DFT results

Task: estimate the PBEsol result for layered perovskite MoSr2O4 (-1.2% uniaxial strain along [110]).
Answer: density of states within about 0.2 eV of the Fermi energy 0.340 states/eV per atom, E_strain 1.096 meV atom⁻¹ and stress along the uniaxial loading direction (positive for tension) -2.071 GPa